- Cd₂SeTe [Pm, #6], neutral Cu interstitial (Cuᵢ), 24-atom cell, from the pure elements: MACE-MPA-0 (machine-learned potential) energy of formation 1.20 eV
- VZnO₃ [Cmcm, #63], (010)-oriented surface, 5.1 Å film: PBEsol ionization potential (IP) 4.91 eV
- Cd₄SeSTe₂ [I-4, #82]: HSE06 bulk modulus B0 47 GPa
- TlAl₃Au₄Ti₄ [P-43m, #215]: PBEsol electron band mass 0.60 m_e
- YbPdZn [Pnma]: r2SCAN lattice parameter a 6.928 Å, cell parameter along the b axis 4.266 Å, unit-cell edge length c 7.813 Å, ρ 9.919 g/cc, average nearest-neighbour interatomic distance 2.716 Å, minimum nearest-neighbour distance 2.597 Å
- GaFeMo [P-62m, #189]: PBEsol lattice parameter a 6.965 Å, unit-cell edge length c 2.762 Å
- Zr₂Y₃N₄ [P-3m1, #164], neutral N monovacancy (V_N) (site 1 of 2), 36-atom cell: r2SCAN mean outward relaxation of the nearest neighbours around the defect 0.071 Å, largest displacement magnitude among host-lattice atoms 0.088 Å
- Ni3Ti-type Pt₃Ti, (0001)-oriented surface, 11.2 Å film: r2SCAN average nearest-neighbour interatomic distance 2.694 Å, z_max − z_min of the slab's atomic positions 9.014 Å, minimum nearest-neighbour distance 2.661 Å
- MgScPtAu [F-43m]: MACE-MPA-0 (machine-learned potential) arithmetic mean of the Voigt and Reuss shear moduli 26.27 GPa, E_Hill 72.24 GPa, C11 110.0 GPa, C12 89.56 GPa, C44 48.43 GPa, Poisson's ratio (Voigt–Reuss–Hill average) 0.375
- Ga₄YLaCa₂SiGe₃ [Cm, #8]: MACE-MPA-0 (machine-learned potential) speed of sound (shear waves, polycrystal) 2.745 km/s, Debye temperature from elastic constants 319.9 K
- AlGa₄Y [Pmma, #51]: r2SCAN (remark: doubtful) lattice parameter a 6.146 Å
- SnSi₃ [P-4m2, #115], neutral Si monovacancy (V_Si) (site 3 of 5), 24-atom cell: HSE06 (remark: doubtful) total spin moment ms of the cell 0.000 μ_B